First-principles data

Crystal; Symmetry; System; Method; Remark; Result
amorphous SiO2 with 1.4 free OH groups per square nanometre; -; ligand transfer O* + POCl3 → O-POCl2* + Cl*, which hands Cl to a top Si atom (originally bonded to 4 O), in-plane supercell area: 1.45 nm2; RPBE//r2SCAN+rVV10; "not checked against measurements; one patch of a glass that a learned potential made; the site is in a strained three-membered ring; the surface is metastable, as it has a lower form"; "ΔE_ads before reaction (negative if bound) 0.28 eV; energy of reaction, separated reactants to product -0.73 eV"
inward migration of atomic nitrogen at the (10-11) surface of ruthenium; -; weakest-bound atom of a 10.6 atoms/nm² N adlayer (7 per supercell), from its preferred adsorption site to its preferred subsurface site in the top 2.15 Å, others still adsorbed; BEEF-vdW on rescaled rev-vdW-DF2 geometries; "not checked against measurements; metastable, as a structure with two adatoms bonded lies lower; the highest saddle may be that of a move along the surface"; overall energy barrier without zero-point correction 1.40 eV
the aqueous cleavage of the Mo-N bond of MoO2(OH)-NHMoO2OH (a cluster model of the oxidised surface of a nitride of Mo) by F⁻; -; 3 further explicit waters, etchant at 1 mol/L, a path on which the metal first binds the new group; B3LYP-D4/C-PCM; "this method missed its lab check; the metal has fewer neighbors than in many solids, so may react far more easily than its film; the metal may hold too few waters; ωB97M-V's barriers on metals are below measured ones; forms with a further bridge, which can be much lower, were left out"; Gibbs energy change at 25 °C on going from the structure at the foot of the ωB97M-V barrier to the one at its top 5.8 kJ mol⁻¹
S in place of Mo at the coincidence heterointerface of tetragonal MoSi2(110) and O-terminated trigonal α-quartz SiO2(0001); -; one impurity atom per 1.59 nm², near-coincidence match of 9:7 surface cells, in-plane rotation 19°, misfit accommodated by straining SiO2 4.4% and 4%; RPBE; "the same calculation in r2SCAN missed its lab check; an idealized interface, with no sites tried inside the SiO2; the partner has distorted; the conductor would break within itself first; the fracture surfaces are metastable; the bare oxygen-rich face may have a lower form"; Rice-Wang change in work of separation per solute atom, solute on the MoSi2 fracture surface (negative if embrittling) -0.95 eV
amorphous oxide with a metal composition of In:Ga:Zn = 1:1:4; -; "Zn atom (bonded to 4 O; 3.98 Å from the defect) at an O vacancy holding one H (charge +1; as H on metal; the missing O was bonded to 1 In and 2 Zn; nearest metals Zn at 1.7 Å, Zn at 1.7 Å, Zn at 2.8 Å, In at 3.0 Å and In at 3.3 Å)"; HSE06 on r2SCAN geometries; "such values missed their lab check; a learned potential made the glass; includes a lasting rearrangement of the glass"; ⁶⁷Zn quadrupolar coupling constant C_Q 24.0 MHz
bare monoclinic HfO2(001); -; "surface Hf atom (bonded to 6 O, and to O of the adsorbate; 1.1 Å below the adsorbate-free surface's top heavy atom) beside intact adsorbed H2O, coverage 0.95 per nm²"; r2SCAN ΔSCF on r2SCAN+rVV10 geometries; "its lab check passed, but had no case like this; the surface is metastable, as it has a lower form; its calibration, in a metal, may not carry over; at best metastable, as a reacted form is lower; less sure for a transition metal in a compound"; Hf 4f7/2 core-level binding energy (CLBE, from the surface's pre-adsorption vacuum level, aligned to one measured peak) 22.26 eV
gaseous InMe2(iBu); -; name: isobutyldimethylindium; binary-encounter-Bethe (BEB) theory on G0W0 levels//ωB97X-D3(BJ); this method missed its lab check; σ_max (total electron-impact ionization) 23.5 Å²
monoclinic Ga2O3; -; Ga-site Li adjacent to Ga-site Ca (Li_{Ga}–Ca_{Ga}), charge -2, spin 1/2, on the Ga site with 4 O at a mean 1.84 Å and the Ga site with 6 O at a mean 2.00 Å, about C1 symmetry, nucleus: O with 1 Ga at 1.93 Å, 1 Li at 1.95 Å and 1 Ca at 2.28 Å, with the most spin; r2SCAN on HSE06 geometries; in a test radical the isotropic part was over 25% off the all-electron value; "¹⁷O A_iso -92.6 MHz; A_dip(¹⁷O) (A∥ = A_iso + 2A_dip) -124 MHz"
GaN(0001), with three Cl for every four top Ga atoms; -; recoil ejection of Ga from the surface, kick along the outward normal to the Ga atom, which has 3 Ga-N and 2 Ga-Cl bonds to the surface and lies 2.12 Å below the highest atom, 1.05 nm² cell at 0 K, one trajectory after a recoil of 7.093 eV, the departing fragment being the kicked atoms with any ligands that hung on them, less any that have broken away; r2SCAN molecular dynamics; may be off, as the trajectory didn't conserve energy well; "largest surface-ward force on the departing fragment 5.91 eV/Å; Δz of the departing fragment at the maximum restoring force 1.02 Å"
near-interface Ge dangling-bond defect backed by one Ge and two Si at SiO2 on relaxed Si0.25Ge0.75(001); -; 1.4 Å into the Si0.25Ge0.75 from interface 1, total charge +1, reaction: Ge-H → bare Ge + H in a nearby bond; r2SCAN; "one path at one site in one model; the same calculation in HSE06 missed its lab check"; back-reaction barrier, Eb,rev 0.53 eV
ordered Hf0.5Zr0.5O2; Pc; H interstitial defect adjacent to Hf-site W (H_{i}–W_{Hf}), total spin moment of 2 μB in the -1 charge state and 1 μB in the -2 charge state, with a metastable structure in the -2 charge state; r2SCAN; "the host also self-traps holes; such energies were too low in their lab check"; classical (Franck-Condon) emission energy for radiative hole capture at charge -2 2.78 eV
non-crystalline In-Ga oxide of metal composition In:Ga = 2:1; -; "Ga atom (bonded to 5 O; 3.04 Å from the defect) at an O vacancy holding one H (charge -1; as H on metal; the missing O was bonded to 1 In and 2 Ga; nearest metals In at 1.5 Å, Ga at 2.1 Å, Ga at 2.1 Å, In at 3.2 Å and Ga at 3.4 Å)"; HSE06 on r2SCAN geometries; "such values missed their lab check; a learned potential made the glass; the structure isn't a minimum in HSE06; it may ionize in a larger cell; metals trap two of the electrons, and in HSE06 such forms are almost never as stable as charge +1"; ⁷¹Ga quadrupolar coupling constant C_Q 14.8 MHz
oxygen vacancy near the a-La2O3/a-SiO2 interface; -; a-SiO2 side, 4.6 Å from interface 2, site with 2 Si nearest neighbors; HSE06; one site in one model; "net spin polarization N↑ − N↓ in charge state -1 1 μB; minimum Si–Si distance across the vacancy (q = -1) 2.50 Å; max. Hirshfeld spin per atom (Si, q = -1) 0.43 μB"
TiSi; Pnma; freestanding 1.45 nm thick membrane with (010) surface orientation, made, 8-layer slab at 300 K, current in the [001] direction; r2SCAN; not checked against measurements; "ballistic conductance per unit width for a Fermi level shift of -0.2 eV 4.38 G₀/nm; ballistic conductance per unit width for a Fermi level shift of -0.1 eV 3.58 G₀/nm; ballistic conductance per unit width for a Fermi level shift of +0.1 eV 5.66 G₀/nm; ballistic conductance per unit width for a Fermi level shift of +0.2 eV 7.09 G₀/nm"
zinc-blende AlAs; F-43m; H interstitial defect adjacent to As-site C (H_{i}–C_{As}), charge -2, C2v symmetry, local vibrational mode: the 3rd highest of 14, a bend or wag of H across its bonds to Al and Al; r2SCAN; -; "ν_harm 802 cm⁻¹; vibrational wavenumber in the harmonic approximation using a cell with 64 sites and a single k point 818 cm⁻¹; harmonic wavenumber with deuterium substituted for the hydrogen atom of the defect 565 cm⁻¹; harmonic LVM frequency (defect carbon as ¹³C instead of ¹²C) 801 cm⁻¹"
cubic Y2O3; -; O-site N adjacent to Y-site Ge (N_{O}–Ge_{Y}), charge +1, spin 1/2, on the Y site with 6 O at a mean 2.28 Å, about C1 symmetry, nucleus: Ge with 3 O at 1.82 to 1.83 Å and 1 N at 1.86 Å, part of the defect, 1.86 Å from the atom with the most spin; PBEsol on HSE06 geometries; -; "germanium-73 quadrupole coupling constant (QCC) 34.2 MHz; spin density integrated over the atom's Voronoi cell -0.008 electrons"
solid Al2Mg(acac)4(OiPr)4; -; molecular crystal, space group Ccce, 2 formula units per primitive cell; PBE0-D4//rev-vdW-DF2; the same calculation in rev-vdW-DF2 missed its lab check on differences between like compounds; "static sublimation energy without vibrational contributions 160.0 kJ mol⁻¹; heat of sublimation at 298 K 157.6 kJ mol⁻¹; DFT-D4 dispersion term in the electronic sublimation energy 198.3 kJ mol⁻¹"
V_O with 2 added H near the m-HfO2(001)/a-SiO2 interface; -; defect depth 0.7 Å from interface 1, host m-HfO2; HSE06; "one site in one model; a metastable level; the passivant doesn't stay bonded at the defect; its depth differs with its charge; this method missed its lab check"; Et − EV (+3/+2, m-HfO2) 1.37 eV
amorphous In-Ga-Zn oxide (In:Ga:Zn = 3:1:2); -; "O atom (bonded to 3 In and 1 Zn; 3.92 Å from the defect) at an O vacancy holding two H (charge 0; as two H on metals; the missing O was bonded to 1 In and 2 Zn; nearest metals Zn at 2.0 Å, In at 2.0 Å, Zn at 2.3 Å, In at 3.2 Å and Ga at 3.5 Å)"; r2SCAN; "such values missed their lab check; a learned potential made the glass"; "C_Q(¹⁷O) -2.84 MHz; quadrupolar asymmetry parameter ηQ 0.53"
amorphous Ga-Zn oxide (Ga:Zn = 1:1); -; "O atom (bonded to 3 Ga; 3.46 Å from the defect) at an O vacancy holding two H (charge +2; as one H on metal and a hydroxyl; the missing O was bonded to 2 Ga and 1 Zn; nearest metals Ga at 1.5 Å, Zn at 2.4 Å, Ga at 2.5 Å, Zn at 3.1 Å and Zn at 3.3 Å)"; r2SCAN; "not checked against measurements; a learned potential made the glass; without the cell's charged background, about 0.2 eV higher per unit of positive charge; with the core hole its sign may differ"; "O 1s binding energy shift in the initial-state approximation, relative to the O mean in the pristine film 0.55 eV; defect-induced initial-state shift in the O 1s binding energy of the same atom 0.15 eV"
the gas-phase ion-pair formation e⁻ + Pt(OH)(acac) → Pt(OH)⁺ + acac⁻ + e⁻; -; acac: acetylacetonato; ωB97M-V//ωB97X-D3(BJ); not checked against measurements; thermochemical reaction threshold ΔE(0 K) 9.78 eV
diamond-cubic Ge; -; substitutional Cr (Cr_{Ge}), at the measured lattice, charge 0, spin 1, about Td symmetry, nucleus: Ge with 3 Ge at 2.45 Å and 1 Cr at 2.48 Å, 2.48 Å from the atom with the most spin, mean of 4 alike; r2SCAN on HSE06 geometries; may be spin-contaminated; spin density integrated over the atom's Voronoi cell -0.145 electrons
amorphous InGaZnO4; -; "O atom (neighbours Ga at 2.02 Å (which has 5 O), In at 2.08 Å (5 O), In at 2.10 Å (5 O), Zn at 2.40 Å (5 O); 2.55 Å from the defect) at an O vacancy with one H 2.2 Å away (charge -1; as H on metal; the missing O was bonded to 1 In, 1 Ga and 1 Zn; the metals nearest to the vacant site are In at 1.6 Å, Ga at 1.7 Å, Zn at 2.5 Å, Zn at 2.7 Å and Ga at 3.7 Å)"; r2SCAN; "such values missed their lab check; a learned potential made the glass; metals trap two of the electrons, and in HSE06 such forms are almost never as stable as charge +1"; "C_Q(¹⁷O) 4.03 MHz; quadrupolar asymmetry parameter ηQ 0.08"
Ga on As's site near the interface of Al2O3 on In0.5Ga0.5As(110); -; 5.1 Å into the In0.5Ga0.5As from interface 1, the upper (110) face of In0.5Ga0.5As against Al2O3, at a site bonded to 2 Ga + 2 In; TASK; "one site in one model; the same calculation in HSE06 missed its lab check"; "(0/-1) charge transition level above the VBM of In0.5Ga0.5As 0.18 eV; (-1/-2) charge transition level above the VBM of In0.5Ga0.5As 0.60 eV"